Simulation summary

[PBEsol on HSE06 geometries] monoclinic HfO2 (P21/c), Ti on Hf's site next to Zr on Hf's site, charge +1, spin 1/2, about C1 symmetry, nucleus: O with 1 Zr at 2.03 Å and 2 Hf at 2.07 to 2.15 Å, 2.75 Å from the atom with the most spin: isotropic ¹⁷O HFCC = -4.69 MHz, anisotropic part b of the ¹⁷O hyperfine interaction (A∥ = a_iso + 2b) = -9.10 MHz, ¹⁷O nuclear quadrupole coupling e²Qq/h = 1.02 MHz, N↑ − N↓ in the atom's Voronoi cell = 0.058 electrons
[HSE06] α-Al2O3 (R-3c), Y on Al's site next to Y on Al's site, charge +1, spin 1/2, about C1 symmetry, nucleus: O with 4 Al at 1.86 to 1.99 Å, 2.57 Å from the atom with the most spin: isotropic ¹⁷O HFCC = -6.24 MHz, anisotropic part b of the ¹⁷O hyperfine interaction (A∥ = a_iso + 2b) = -8.31 MHz, ¹⁷O nuclear quadrupole coupling e²Qq/h = 1.81 MHz, η_Q = 0.69, N↑ − N↓ in the atom's Voronoi cell = 0.045 electrons, site-projected net spin of s character (PAW sphere) = 0.001 electrons
[PBEsol on HSE06 geometries] monoclinic ZrO2 (P21/c), Rh on Zr's site, charge -2, spin 1/2, about C1 symmetry, nucleus: O with 2 Zr at 1.98 to 2.00 Å and 1 Rh at 2.19 Å, 2.19 Å from the atom with the most spin (remark: this charge is never the stable one): isotropic ¹⁷O HFCC = -51.6 MHz, anisotropic part b of the ¹⁷O hyperfine interaction (A∥ = a_iso + 2b) = -15.4 MHz, ¹⁷O nuclear quadrupole coupling e²Qq/h = -2.23 MHz, N↑ − N↓ in the atom's Voronoi cell = 0.099 electrons
[HSE06] HfO₄Zr (Pc, monoclinic), pair made of a lanthanum-for-hafnium substitution and an oxygen vacancy, polar orthorhombic phase, Hf and Zr in alternate (001) planes, charge 0, spin 1/2, on the O site with 2 Hf and 1 Zr at a mean 2.11 Å, about C1 symmetry, nucleus: O with 2 Hf at 2.08 to 2.33 Å and 2 Zr at 2.17 to 2.23 Å, 2.23 Å from the atom with the most spin: isotropic ¹⁷O HFCC = -14.2 MHz, anisotropic part b of the ¹⁷O hyperfine interaction (A∥ = a_iso + 2b) = -4.84 MHz, N↑ − N↓ in the atom's Voronoi cell = 0.079 electrons, site-projected net spin of s character (PAW sphere) = 0.002 electrons, p-projected spin magnetization within the atom's PAW sphere = 0.018 electrons